DFT results

crystal	case	method	remark	shortest axis of the pseudocubic unit cell [Å]	intermediate axis length of the pseudocubic unit cell [Å]	longest pseudocubic lattice constant [Å]
antipolar orthorhombic (Pbca) HfO2 with Dy on 18.8% of the cation sites and compensating vacancies on 4.69% of the O sites	stress-free, one quasi-random Hf26Dy6O61 cell	LDA	not checked against measurements; a more distorted form of the stress-free antipolar phase is lower	5.029	5.075	5.198
tetragonal (P42/nmc) HfO2 with Al on 6.25% of the cation sites and compensating vacancies on 1.56% of the O sites	clamped to the polar phase's (111) plane at -3% biaxial strain, in its own lowest orientation, one quasi-random Hf30Al2O63 cell	PBEsol	not checked against measurements; the tetragonal cell is distorted, and is tetragonal only on average	5.043	5.084	5.203
tetragonal (P42/nmc) ZrO2 with Sr on 6.25% of the cation sites and compensating vacancies on 3.12% of the O sites	clamped to the polar phase's (111) plane at -2% biaxial strain, in its own lowest orientation, one quasi-random Zr30Sr2O62 cell	r²SCAN+rVV10	not checked against measurements; the tetragonal cell is distorted, and is tetragonal only on average	5.119	5.122	5.166
vacancy-compensated antipolar Pbca-HfO2 (3.12 cation% Gd, 3.12 cation% Sc, 1.56% of O sites vacant)	stress-free, one quasi-random Hf30GdScO63 cell	PBEsol	not checked against measurements	5.011	5.059	5.226
monoclinic P21/c HfO2 co-doped with Ca (6.25%) and Mo (6.25%) on the cation sublattice	stress-free, one quasi-random Hf28Ca2Mo2O64 cell	r²SCAN+rVV10	not checked against measurements	5.094	5.195	5.254
(La, Nb):HfO2, antipolar orthorhombic Pbca, La/(all cations) = 6.25%, Nb/(all cations) = 6.25%	stress-free, one quasi-random Hf28La2Nb2O64 cell	LDA	not checked against measurements	4.988	5.036	5.194
Y/Ta co-doped tetragonal ZrO2 (P42/nmc) with 6.25% Y and 6.25% Ta on the cation sites	clamped to the polar phase's (001) plane at -2% biaxial strain, in its own lowest orientation, one quasi-random Zr28Y2Ta2O64 cell	r2SCAN	not checked against measurements	4.978	5.184	5.250
monoclinic HfO2, space group P21/c, with Ti substituted on 6.25% of the cation sublattice	clamped to the polar phase's (001) plane at +2% biaxial strain, in its own lowest orientation, one quasi-random Hf30Ti2O64 cell	r2SCAN	not checked against measurements	5.109	5.111	5.347
O-deficient, Gd-doped monoclinic ZrO2 (P21/c), 6.25% of cation sites holding Gd and 1.56% of O sites empty for charge neutrality	clamped to the polar phase's (001) plane at -2% biaxial strain, in its own lowest orientation, one quasi-random Zr30Gd2O63 cell	PBEsol	not checked against measurements	4.975	5.157	5.417
Al/F co-doped o-HfO2 (nonpolar Pbcn, Al on 3.12% of cation sites, F on 1.56% of anion sites)	stress-free, one quasi-random Hf31AlO63F cell	r2SCAN	not checked against measurements	4.895	5.206	5.724
antipolar orthorhombic (Pbca) HfO2 with uncompensated vacancies on 1.56% of the O sites	stress-free, Hf32O63 cell	r2SCAN	not checked against measurements	5.005	5.054	5.229
O-deficient, La-doped monoclinic HfO2 (P21/c), 6.25% of cation sites holding La and 1.56% of O sites empty for charge neutrality	clamped to the polar phase's (001) plane at -2% biaxial strain, in its own lowest orientation, one quasi-random Hf30La2O63 cell	r2SCAN	not checked against measurements	4.956	5.175	5.379
antipolar orthorhombic Pbca HfO2 with a barium cation fraction of 3.12% and a compensating oxygen-vacancy concentration of 1.56% of O sites	clamped to the polar phase's (001) plane at +2% biaxial strain, in its own lowest orientation, one quasi-random Hf31BaO63 cell	LDA	not checked against measurements	4.886	5.078	5.306
t-phase ZrO2 (P42/nmc) doped with 3.12% Gd (cation-site basis) and 1.56% F (anion-site basis)	stress-free, one quasi-random Zr31GdO63F cell	HSE06	not checked against measurements	5.089	5.089	5.215
polar orthorhombic Hf0.5Zr0.5O2 (space group 29) with cation-site Y at 6.25% and compensating O vacancies on 1.56% of the O sublattice	clamped to the polar phase's (111) plane at -2% biaxial strain, in its own lowest orientation, one quasi-random Hf15Zr15Y2O63 cell	r2SCAN	not checked against measurements	5.046	5.077	5.226
monoclinic P21/c HfO2 co-doped with La (3.12%) and Ta (3.12%) on the cation sublattice	stress-free, one quasi-random Hf30LaTaO64 cell	HSE06	not checked against measurements	5.145	5.187	5.317